Calculated properties

tetragonal Tl$_{2}$BeIn$_{4}$F$_{8}$ (space group P-4n2, tetragonal), carriers: holes by HSE06 → HSE06 hole effective mass along the lightest direction 1.54 m0, maximum effective mass of holes over all directions with the HSE06 hybrid functional 2.64 m0, m*$_{DOS}$,h (HSE06) 1.86 m0, assured hole density-of-states effective mass (HSE06) 1.86 m0, p-type Fermi surface complexity factor calculated with the HSE06 hybrid functional 1.1, assured hole Fermi surface complexity factor (HSE06) 1.1